Calculated properties

NaCl-type ytterbium(II) sulfide / SCAN (remark: without LO-TO splitting) / highest zone-center phonon: 232 cm-1 [measured: zone-centre TO phonon 195 cm⁻¹ (300 K)]